We ran PET-OMat-S (machine-learned potential) on Al5RuCuCo2Pt in Cm and found that its GH is 68.56 GPa, its polycrystalline Young's modulus (Hill) is 178.4 GPa, its highest zone-center phonon frequency of the computed cell is 384.8 1/cm, its mixing energy relative to PtCo2Cu2Al5 and PtCo2Ru2Al5 in the C2/m structure is -2.792 meV per atom, its VRH Poisson's ratio is 0.301 and its longitudinal acoustic velocity (polycrystalline average) is 5.793 km/s. When MgTi2Pt2 in P4/mbm is calculated with MACE-MPA-0 (machine-learned potential), the GH is 38.41 GPa, the polycrystalline Young's modulus (Hill) is 105.6 GPa, the stiffness matrix element C11 is 182.0 GPa, the stiffness matrix element C12 is 128.8 GPa, the stiffness matrix element C13 is 125.5 GPa and the stiffness matrix element C33 is 152.3 GPa. When Co3Al2NiPt4 in Amm2 is calculated with EAM (force field), the GH is 58.19 GPa, the polycrystalline Young's modulus (Hill) is 158.7 GPa, the highest zone-center phonon frequency of the computed cell is 306.2 1/cm, the VRH Poisson's ratio is 0.363, the longitudinal acoustic velocity (polycrystalline average) is 4.518 km/s and the polycrystalline transverse sound velocity is 2.094 km/s. When ZnCr2C in R-3m is calculated with MACE-MPA-0 (machine-learned potential), the GH is 78.08 GPa, the polycrystalline Young's modulus (Hill) is 196.2 GPa, the stiffness matrix element C11 is 275.1 GPa, the stiffness matrix element C12 is 74.74 GPa, the stiffness matrix element C13 is 70.77 GPa and the stiffness matrix element C33 is 230.0 GPa. We ran PET-OMAD-S (machine-learned potential) on Mo5Nb in C2/m and found that its GH is 84.46 GPa, its polycrystalline Young's modulus (Hill) is 227.0 GPa, its VRH Poisson's ratio is 0.344, its longitudinal acoustic velocity (polycrystalline average) is 5.919 km/s, its polycrystalline transverse sound velocity is 2.888 km/s and its Debye temperature (elastic) is 386.1 K. When lanthanum lutetium oxide in C2/m is calculated with hybrid DFT (HSE06), the GH is 45.70 GPa, the polycrystalline Young's modulus (Hill) is 122.7 GPa, the VRH Poisson's ratio is 0.342, the longitudinal acoustic velocity (polycrystalline average) is 4.825 km/s, the polycrystalline transverse sound velocity is 2.366 km/s and the Debye temperature (elastic) is 322.8 K. We ran MACE-MPA-0 (machine-learned potential) on TaTiRu4Rh2Al4 in I4mm and found that its GH is 106.8 GPa, its polycrystalline Young's modulus (Hill) is 274.4 GPa, its highest zone-center phonon frequency of the computed cell is 346.9 1/cm, its mixing energy relative to TiRu2RhAl2 and TaRu2RhAl2 in the P4mm structure is -9.057 meV per atom, its VRH Poisson's ratio is 0.285 and its longitudinal acoustic velocity (polycrystalline average) is 6.203 km/s. When Al15Ag2NiCo3 in Cm is calculated with MACE-MPA-0 (machine-learned potential), the GH is 37.42 GPa, the polycrystalline Young's modulus (Hill) is 99.66 GPa, the highest zone-center phonon frequency of the computed cell is 296.1 1/cm, the mixing energy relative to CoNiAl5 and CoAgAl5 in the R3m structure is 13.09 meV per atom, the VRH Poisson's ratio is 0.332 and the longitudinal acoustic velocity (polycrystalline average) is 5.718 km/s. When Ga2SSeTe in Cm is calculated with SevenNet-0+D3(BJ) (machine-learned potential), the GH is 16.27 GPa, the polycrystalline Young's modulus (Hill) is 43.10 GPa, the VRH Poisson's ratio is 0.324, the longitudinal acoustic velocity (polycrystalline average) is 3.514 km/s, the polycrystalline transverse sound velocity is 1.793 km/s and the Debye temperature (elastic) is 205.1 K. We ran DFT (r2SCAN) on ordered Hg0.5Zn0.5S in I-42d and found that its GH is 23.74 GPa, its polycrystalline Young's modulus (Hill) is 63.83 GPa, its stiffness matrix element C11 is 88.49 GPa, its stiffness matrix element C12 is 59.85 GPa, its stiffness matrix element C13 is 58.69 GPa and its stiffness matrix element C33 is 83.15 GPa. We ran PET-OMat-S (machine-learned potential) on Pd6Ge2As in P-62m and found that its GH is 33.08 GPa, its polycrystalline Young's modulus (Hill) is 92.30 GPa, its stiffness matrix element C11 is 201.6 GPa, its stiffness matrix element C12 is 140.1 GPa, its stiffness matrix element C13 is 138.7 GPa and its stiffness matrix element C33 is 140.7 GPa. When HfH2S2 in C2/m is calculated with rev-vdW-DF2, the GH is 12.08 GPa, the polycrystalline Young's modulus (Hill) is 29.13 GPa and the VRH Poisson's ratio is 0.206.